Computed values

* α-cristobalite SiO2(101) with 2.4 OSiMe3 and 2.4 OH per nm², surface C atom (bonded to 3 H and Si; 0.8 Å below the surface's top heavy atom; one of 6 alike): r2SCAN on r2SCAN+rVV10 geometries (remark: one of several forms of this termination) atoms-in-molecules (AIM) charge on C in the ground state -0.74 e, Bader atomic charge q(C) in the core-hole final state, hole charge counted -1.38 e, range of initial-state C 1s core-level shifts among like atoms (max − min) 0.21 eV
* clean m-HfO2(-111), C atom (in C6H18HfN3; bonded to 3 H and N; one of 6 alike) of the adsorbed product of the step Hf(NMe2)4 → Hf(NMe2)3* + NMe2*, 0.76 nm⁻² coverage: r2SCAN on r2SCAN+rVV10 geometries (remark: the product may have lower forms) atoms-in-molecules (AIM) charge on C in the ground state 0.44 e, Bader atomic charge q(C) in the core-hole final state, hole charge counted -0.74 e, change in adsorbate Bader electron population from the ground state to the core-hole state (overestimates electron transfer) 0.21, range of initial-state C 1s core-level shifts among like atoms (max − min) 0.55 eV
* β-Si3N4(0001) termination carrying 6.0 NH2 + 6.0 NH per nm², C atom (in C4H8O; bonded to 2 H and 2 C; one of 2 alike) of reacted butanal (turned into C4H10NO (with NH2 from the slab, on Si)), 0.67 nm⁻² coverage: r2SCAN on r2SCAN+rVV10 geometries (remark: other products may be lower) atoms-in-molecules (AIM) charge on C in the ground state 0.09 e, Bader atomic charge q(C) in the core-hole final state, hole charge counted -1.08 e, change in adsorbate Bader electron population from the ground state to the core-hole state (overestimates electron transfer) 0.12
* adsorbate-free Ru (0001) facet, C atom (in C5H7CuO2; bonded to 3 H and C; C-C 1.51 Å) of the adsorbed product of the step Cu(acac)2 → Cu(acac)* + acac*, 0.99 nm⁻² coverage: r2SCAN on r2SCAN+rVV10 geometries (remark: the product may have lower forms) atoms-in-molecules (AIM) charge on C in the ground state -0.07 e, Bader atomic charge q(C) in the core-hole final state, hole charge counted -1.12 e, change in adsorbate Bader electron population from the ground state to the core-hole state (overestimates electron transfer) 0.67
* Mo(110) with one threefold-site O atom per two top-layer Mo atoms (2×1 periodicity), C atom (bonded to 2 H, C and I) of intact adsorbed EtI, 0.89 nm⁻² coverage: r2SCAN on r2SCAN+rVV10 geometries atoms-in-molecules (AIM) charge on C in the ground state -0.20 e, Bader atomic charge q(C) in the core-hole final state, hole charge counted -1.10 e, change in adsorbate Bader electron population from the ground state to the core-hole state (overestimates electron transfer) 0.86
* (111) surface of iridium with 25% of its fcc hollows occupied by oxygen in a 2×2 superstructure, C atom (bonded to O and S, and to Ir of the surface) of intact adsorbed COS, 0.98 nm⁻² coverage: r2SCAN on r2SCAN+rVV10 geometries (remark: at best metastable, as a reacted form is lower) atoms-in-molecules (AIM) charge on C in the ground state 0.87 e, Bader atomic charge q(C) in the core-hole final state, hole charge counted 0.05 e, change in adsorbate Bader electron population from the ground state to the core-hole state (overestimates electron transfer) 0.97
* bare Si(100), with buckled dimers (p(2×2)), C atom (bonded to 3 H and C) of intact adsorbed acetic acid, coverage 0.85 per nm²: r2SCAN on r2SCAN+rVV10 geometries atoms-in-molecules (AIM) charge on C in the ground state 0.07 e, Bader atomic charge q(C) in the core-hole final state, hole charge counted -1.11 e, change in adsorbate Bader electron population from the ground state to the core-hole state (overestimates electron transfer) 0.29
* 4H-SiC (P63mc), As on Si's site next to interstitial O, 4H polytype, charge -1, on the Si site with 4 C at 1.88 to 1.89 Å, atom: C with 3 Si at 1.84 to 1.97 Å, 1 As at 1.94 Å and 1 O at 2.35 Å, 1.9 Å from the defect: r²SCAN QTAIM atomic charge of C in the ground state -2.17 e, Bader charge difference Δq of C (defective minus pristine crystal) 0.56 e
* adsorbate-free W (110) facet, C atom (bonded to 2 H, O and C) of intact adsorbed BuOH, 0.88 nm⁻² coverage: r2SCAN on r2SCAN+rVV10 geometries atoms-in-molecules (AIM) charge on C in the ground state 0.43 e, Bader atomic charge q(C) in the core-hole final state, hole charge counted -0.64 e, change in adsorbate Bader electron population from the ground state to the core-hole state (overestimates electron transfer) 0.46
* clean (110) surface of GaAs, C atom (bonded to 2 H, O and C) of intact adsorbed EtOH, 0.74 nm⁻² coverage: r2SCAN on r2SCAN+rVV10 geometries (remark: less sure, as electrons probably drifted into a level that the hole pulls down) Bader atomic charge q(C) in the core-hole final state, hole charge counted -0.61 e, change in adsorbate Bader electron population from the ground state to the core-hole state (overestimates electron transfer) 0.18
* hydroxylated anatase TiO2(001) slab with 4.7 terminally bound OH per nm² of surface, C atom (in C6H19N2Si, which has no bond to the surface; bonded to 3 H and N; C-N 1.46 Å) of reacted SiMe2(NMe2)2 (turned into C6H19N2Si (with H from the slab, with no bond to the surface)), 0.78 nm⁻² coverage: r2SCAN on r2SCAN+rVV10 geometries (remark: the real surface's full reconstruction is left out; other products may be lower) atoms-in-molecules (AIM) charge on C in the ground state 0.36 e, Bader atomic charge q(C) in the core-hole final state, hole charge counted -0.76 e, change in adsorbate Bader electron population from the ground state to the core-hole state (overestimates electron transfer) 0.06
* adsorbate-free Rh (111) facet, C atom (in C4O4W; bonded to O and W; one of 3 alike) of reacted W(CO)6 (split into C4O4W (on Rh) and 2 × CO (on Rh)), 1.01 nm⁻² coverage: r2SCAN on r2SCAN+rVV10 geometries (remark: other products may be lower) atoms-in-molecules (AIM) charge on C in the ground state 0.87 e, Bader atomic charge q(C) in the core-hole final state, hole charge counted 0.22 e, change in adsorbate Bader electron population from the ground state to the core-hole state (overestimates electron transfer) 0.94, range of initial-state C 1s core-level shifts among like atoms (max − min) 0.22 eV
* clean (100) surface of TiN, C atom (bonded to 2 C and O, and to Ti of the surface) of intact adsorbed acetylacetone (enol), 0.86 nm⁻² coverage: r2SCAN on r2SCAN+rVV10 geometries atoms-in-molecules (AIM) charge on C in the ground state 0.15 e, Bader atomic charge q(C) in the core-hole final state, hole charge counted -0.64 e, change in adsorbate Bader electron population from the ground state to the core-hole state (overestimates electron transfer) 0.58
* bare NiSi(010), in the setting Pnma, whose b is the shortest axis, C atom (bonded to H and 2 C; one of 2 alike) of intact adsorbed Pt(MeCp)Me3, coverage 0.89 per nm²: r2SCAN on r2SCAN+rVV10 geometries (remark: the thin slab distorts; the surface is metastable, as it has a lower form; partly dissociated, with a bond stretched by over 18%; at best metastable, as a reacted form is lower) atoms-in-molecules (AIM) charge on C in the ground state 0.07 e, Bader atomic charge q(C) in the core-hole final state, hole charge counted -1.23 e, change in adsorbate Bader electron population from the ground state to the core-hole state (overestimates electron transfer) 0.74
* amorphous InGaZnO4 with 6.9 OH per nm², C atom (bonded to 3 H and N; one of 6 alike) of intact adsorbed SiH(NMe2)3, coverage 0.86 per nm²: r2SCAN on r2SCAN+rVV10 geometries (remark: one small patch, and a learned potential made the glass; the surface is metastable, as it has a lower form; at best metastable, as a reacted form is lower) atoms-in-molecules (AIM) charge on C in the ground state 0.28 e, Bader atomic charge q(C) in the core-hole final state, hole charge counted -0.77 e, change in adsorbate Bader electron population from the ground state to the core-hole state (overestimates electron transfer) 0.11, range of initial-state C 1s core-level shifts among like atoms (max − min) 0.74 eV